The reaction HfCl4 → HfCl3* + Cl* at a full inhibitor layer of 1,2-ethanedithiol (bound by ethanedithiol + OH* → C2H5S2* + H2O; 3.3 per nm²) on amorphous HfO2 with 6.7 OH per nm² (1.19 nm² cell, gas at 10 Pa) was studied in transition-state theory on optB88-vdW//r2SCAN+rVV10 (remark: not checked against measurements; one patch of a glass that a learned potential made; with estimated vibrations), where its log10 of the forward rate constant from the adsorbed state (s⁻¹) at 250 °C equals 2.1.